Simulation summary

crystal, space group, case, theory, remark, result
gas-phase dissociation Hf(MeCp)Me(OMe) → Hf(MeCp)Me + OCH3, -, -, PBE0-D3(BJ)//ωB97X-D3(BJ), not checked against measurements, bond dissociation energy at 0 K 5.13 eV
ZnInGaO4, R3m, "Nb on Ga's site, ordered model, charge +2, no free-carrier scattering, averaged over directions", r2SCAN + T-matrix and Boltzmann transport, "this method missed its lab check on dopants that give free carriers; the defect's scattering is probably a little low; the real, disordered material conducts heat much less well", phononic thermal conductivity at 300 K with 1 × 10¹⁷ defects per cubic centimeter 24.8 W m⁻¹ K⁻¹; κ_L at 300 K with 1 × 10¹⁸ defects/cm³ 24.7 W m⁻¹ K⁻¹; κ_L at 300 K with 1 × 10¹⁹ defects/cm³ 24.4 W m⁻¹ K⁻¹; lattice contribution to the thermal conductivity at 300 K with 1 × 10²⁰ defects per cm³ 22.1 W m⁻¹ K⁻¹; phonon heat conductivity for 1 × 10²¹ defects per cubic centimeter at 300 K 14.5 W m⁻¹ K⁻¹
Al7BN8, "Cm, #8", "C on the B site, alloy with an ordered atomic arrangement", DD-RSH-CAM, this method missed its lab check on levels, ZPL position for hole capture by a center of charge 0 3.74 eV; reorganisation energy λ for hole capture by a centre of charge 0 1.01 eV; average phonon energy for hole capture in charge state 0 95 meV; lower limit on the Huang–Rhys factor for hole capture by a center of charge 0 10.6; classical energy barrier for hole capture by multiphonon emission at charge 0 1.85 eV; emission peak energy for radiative hole capture in charge state 0 2.73 eV
sulfur impurity at the CSL Σ5 (310)[001] symmetric tilt boundary in fcc copper, -, solute concentration at the boundary of 1 atom/0.81 nm², r²SCAN, not checked against measurements, "solute energy at the fracture surface, left in place after cleavage, relative to substitutional solution in bulk Cu (negative = segregates) -2.68 eV"
Cu2O(100) with 5.6 bridging OH per nm² (a model of copper's native oxide), -, "tetrakis(dimethylamido)hafnium adsorbed on a full inhibitor layer of butylphosphonic acid (bound by BuPO3H2 + OH* → PC4H10O3* + H2O; 5.6 per nm²), 1.43 nm² cell", HSE06-D3(BJ)//r2SCAN+rVV10, not checked against measurements, molecular adsorption energy (negative if bound) -0.56 eV
hydroxylated α-cristobalite SiO2(101) with 4.9 single silanols per nm², -, "reaction O-HfI3* + H2O → O-HfI2(OH)* + HI (co-reactant's ligand exchange; following O-H* + HfI4 → O-HfI3* + HI; the grafted Hf is bonded to one O and one OH of the surface), 1.63 nm² supercell", transition-state theory on ωB97M-V//r2SCAN+rVV10, r2SCAN+rVV10 missed its lab check on barriers; the products lie above the transition state, log10 of the gas-surface reaction rate in s⁻¹ per free site at a reactant gas pressure of 1 Torr and 300 °C 2.8; log10 of the gas-surface reaction rate in s⁻¹ per free site at a reactant gas pressure of 1 Torr and 400 °C 2.8; log10 k_ads→TS (k in s⁻¹) at 100 °C -0.3; log10 k_ads→TS (k in s⁻¹) at 200 °C 2.6; log10 k_ads→TS (k in s⁻¹) at 300 °C 4.4; log10 k_ads→TS (k in s⁻¹) at 400 °C 5.7
Al atom adsorbed on free-standing graphene containing a divacancy with 4 O-for-C substitutions around its edge, -, -, r2SCAN+rVV10, this method missed its lab check, "E_sheet + E_free atom − E_sheet+atom at the most stable site 1.93 eV; saddle-point energy for passing through, measured from the free-atom limit -0.32 eV; most favorable site energy measured from bulk aluminum 1.80 eV; E_TS for penetration vs. bulk Al 3.41 eV; energy of the lowest-energy site referenced to the adatom on the pristine sheet -0.86 eV; energy relative to an adatom on the pristine sheet at the transition state for passing through 0.75 eV"
"OH-terminated wz-CoO(0001), 5.7 bridge-bonded OH per nm², a model for cobalt's native oxide", -, "Mo(CO)6 adsorbed, 1.40 nm² supercell, gas pressure 10 Pa", transition-state theory on HSE06-D3(BJ)//r2SCAN+rVV10, not checked against measurements, "base-10 logarithm of the equilibrium fractional coverage of the intact adsorbate at 250 °C, without reactions -7.2"